DFT results

Q: What does transition-state theory with Eckart tunneling on CCSD(T)//ωB97X-D3(BJ) give for PtCl₂(CO) + Si₂H₆ → Pt(SiH₃)₂Cl₂(CO) (gas phase, oxidative addition) (remark: the same calculation in ωB97M-V missed its lab check on rates; in ωB97M-V at 300 °C it's limited by collisions, so only an upper bound; overstated, as the saddle lies below the reactants; may be far slower at low pressure; its basis overbinds saddles with such heavy atoms, so the barrier is probably too low)?
A: The log10 k at 100 °C (high-pressure limit, k in cm³ molecule⁻¹ s⁻¹) is -9.5, the log10 k at 200 °C (high-pressure limit, k in cm³ molecule⁻¹ s⁻¹) is -9.5, the log10 k at 300 °C (high-pressure limit, k in cm³ molecule⁻¹ s⁻¹) is -9.4 and the log10 k at 400 °C (high-pressure limit, k in cm³ molecule⁻¹ s⁻¹) is -9.6.

Q: What does transition-state theory with Eckart tunneling on PW6B95-D3(BJ)//ωB97X-D3(BJ) give for MoO₂Br₂ + SiH₂ → MoO₂(SiH₂Br)Br (insertion, gas phase) (remark: the same calculation in ωB97M-V missed its lab check on rates; in ωB97M-V at 300 °C it's limited by collisions, so only an upper bound; overstated, as the saddle lies below the reactants; may be far slower at low pressure)?
A: The log10 k at 100 °C (high-pressure limit, k in cm³ molecule⁻¹ s⁻¹) is -9.4, the log10 k at 200 °C (high-pressure limit, k in cm³ molecule⁻¹ s⁻¹) is -9.3, the log10 k at 300 °C (high-pressure limit, k in cm³ molecule⁻¹ s⁻¹) is -9.3 and the log10 k at 400 °C (high-pressure limit, k in cm³ molecule⁻¹ s⁻¹) is -9.2.

Q: What does transition-state theory with Eckart tunneling on PW6B95-D3(BJ)//ωB97X-D3(BJ) give for the gas-phase reaction Hf(CH3)2Cp2 + cyclo[OSiH2OSiH2OSiH2OSiH2] → Hf(OSiH2OSiH2OSiH2OSiH2CH3)(CH3)Cp2 (second reactant: a molecular model of a siloxane ring of four Si; surface modeled: silica) (remark: not checked against measurements)?
A: The log10 k at 100 °C (high-pressure limit, k in cm³ molecule⁻¹ s⁻¹) is -25.9, the log10 k at 200 °C (high-pressure limit, k in cm³ molecule⁻¹ s⁻¹) is -24.3, the log10 k at 300 °C (high-pressure limit, k in cm³ molecule⁻¹ s⁻¹) is -23.2 and the log10 k at 400 °C (high-pressure limit, k in cm³ molecule⁻¹ s⁻¹) is -22.4.

Q: What does transition-state theory with Eckart tunneling on ωB97M-V//ωB97X-D3(BJ) give for the gas-phase ligand exchange Cu(acac)2 + AlH(CH3)2 → CuH(acac) + Al(acac)(CH3)2 (acac: acetylacetonate) (remark: not checked against measurements; in ωB97M-V at 300 °C it's limited by collisions, so only an upper bound; overstated, as the saddle lies below the reactants)?
A: The log10 k at 100 °C (high-pressure limit, k in cm³ molecule⁻¹ s⁻¹) is -9.5, the log10 k at 200 °C (high-pressure limit, k in cm³ molecule⁻¹ s⁻¹) is -9.4, the log10 k at 300 °C (high-pressure limit, k in cm³ molecule⁻¹ s⁻¹) is -9.4 and the log10 k at 400 °C (high-pressure limit, k in cm³ molecule⁻¹ s⁻¹) is -9.4.

Task: estimate the transition-state theory with Eckart tunneling on PW6B95-D3(BJ)//ωB97X-D3(BJ) result for the gas-phase reaction MoOF4 + Si(NH2)(OSiH3)3 → MoO(NH2)F3 + SiF(OSiH3)3 (second reactant: a molecular model of an amino group on oxide; surface modeled: silicon oxynitride) (remark: not checked against measurements; overstated, as the saddle lies below the reactants).
Answer: log10 k at 100 °C (high-pressure limit, k in cm³ molecule⁻¹ s⁻¹) -15.5, log10 k at 200 °C (high-pressure limit, k in cm³ molecule⁻¹ s⁻¹) -15.9, log10 k at 300 °C (high-pressure limit, k in cm³ molecule⁻¹ s⁻¹) -16.1 and log10 k at 400 °C (high-pressure limit, k in cm³ molecule⁻¹ s⁻¹) -16.3

Task: estimate the transition-state theory with Eckart tunneling on PW6B95-D3(BJ)//ωB97X-D3(BJ) result for the gas-phase reaction Al(CH3CH(CH3)O)(CH3)2 + cyclo[CH2SiH2CH2SiH2] → Al(CH2SiH2CH2SiH2CH3)(CH3CH(CH3)O)(CH3) (second reactant: a molecular model of a carbosilane ring of two Si; surface modeled: a low-k organosilicate) (remark: not checked against measurements; another of the model's groups binds in the highest saddle, which may lie too low).
Answer: log10 k at 100 °C (high-pressure limit, k in cm³ molecule⁻¹ s⁻¹) -28.8, log10 k at 200 °C (high-pressure limit, k in cm³ molecule⁻¹ s⁻¹) -26.2, log10 k at 300 °C (high-pressure limit, k in cm³ molecule⁻¹ s⁻¹) -24.5 and log10 k at 400 °C (high-pressure limit, k in cm³ molecule⁻¹ s⁻¹) -23.2

Q: What does transition-state theory with Eckart tunneling on PBE0-D3(BJ)//ωB97X-D3(BJ) give for the gas-phase formation of WOF₃I and HF from WOF₄ and HI by protonolysis (remark: the same calculation in ωB97M-V missed its lab check on rates)?
A: The log10 k at 100 °C (high-pressure limit, k in cm³ molecule⁻¹ s⁻¹) is -20.9, the log10 k at 200 °C (high-pressure limit, k in cm³ molecule⁻¹ s⁻¹) is -19.2, the log10 k at 300 °C (high-pressure limit, k in cm³ molecule⁻¹ s⁻¹) is -18.1 and the log10 k at 400 °C (high-pressure limit, k in cm³ molecule⁻¹ s⁻¹) is -17.3.

Task: estimate the transition-state theory with Eckart tunneling on ωB97M-V//ωB97X-D3(BJ) result for the gas-phase protolysis Nb(CH3)3Cl2 + HCl → Nb(CH3)2Cl3 + CH4 (remark: this method missed its lab check on rates).
Answer: log10 k at 100 °C (high-pressure limit, k in cm³ molecule⁻¹ s⁻¹) -19.6, log10 k at 200 °C (high-pressure limit, k in cm³ molecule⁻¹ s⁻¹) -18.3, log10 k at 300 °C (high-pressure limit, k in cm³ molecule⁻¹ s⁻¹) -17.3 and log10 k at 400 °C (high-pressure limit, k in cm³ molecule⁻¹ s⁻¹) -16.6

Task: estimate the transition-state theory with Eckart tunneling on PBE0-D3(BJ)//ωB97X-D3(BJ) result for the gas-phase reaction HfCpCl3 + cyclo[OSiH2OSiH2] → Hf(OSiH2OSiH2(cyclo[CHCHCHCHCH]))Cl3 (second reactant: a molecular model of a siloxane ring of two Si; surface modeled: silica) (remark: not checked against measurements).
Answer: log10 k at 100 °C (high-pressure limit, k in cm³ molecule⁻¹ s⁻¹) -24.4, log10 k at 200 °C (high-pressure limit, k in cm³ molecule⁻¹ s⁻¹) -22.5, log10 k at 300 °C (high-pressure limit, k in cm³ molecule⁻¹ s⁻¹) -21.2 and log10 k at 400 °C (high-pressure limit, k in cm³ molecule⁻¹ s⁻¹) -20.3

Task: estimate the transition-state theory with Eckart tunneling on PBE0-D3(BJ)//ωB97X-D3(BJ) result for the gas-phase silylation SiCl4 + SiH4 → SiH3SiCl3 + HCl (remark: not checked against measurements).
Answer: log10 k at 100 °C (high-pressure limit, k in cm³ molecule⁻¹ s⁻¹) -46.3, log10 k at 200 °C (high-pressure limit, k in cm³ molecule⁻¹ s⁻¹) -39.2, log10 k at 300 °C (high-pressure limit, k in cm³ molecule⁻¹ s⁻¹) -34.4 and log10 k at 400 °C (high-pressure limit, k in cm³ molecule⁻¹ s⁻¹) -31.1

Q: What does transition-state theory with Eckart tunneling on ωB97M-V//ωB97X-D3(BJ) give for the gas-phase ligand exchange SiH(CH3)3 + SiH2Cl2 → SiHCl(CH3)2 + SiH2ClCH3 (remark: not checked against measurements)?
A: The log10 k at 100 °C (high-pressure limit, k in cm³ molecule⁻¹ s⁻¹) is -46.4, the log10 k at 200 °C (high-pressure limit, k in cm³ molecule⁻¹ s⁻¹) is -39.8, the log10 k at 300 °C (high-pressure limit, k in cm³ molecule⁻¹ s⁻¹) is -35.5 and the log10 k at 400 °C (high-pressure limit, k in cm³ molecule⁻¹ s⁻¹) is -32.4.

Q: What does transition-state theory with Eckart tunneling on ωB97M-V//ωB97X-D3(BJ) give for the gas-phase formation of In(HCOO)Cl₂ and HCl from InCl₃ and HCOOH by protonolysis (remark: this method missed its lab check on rates; overstated, as the saddle lies below the reactants)?
A: The log10 k at 100 °C (high-pressure limit, k in cm³ molecule⁻¹ s⁻¹) is -13.4, the log10 k at 200 °C (high-pressure limit, k in cm³ molecule⁻¹ s⁻¹) is -13.5, the log10 k at 300 °C (high-pressure limit, k in cm³ molecule⁻¹ s⁻¹) is -13.5 and the log10 k at 400 °C (high-pressure limit, k in cm³ molecule⁻¹ s⁻¹) is -13.5.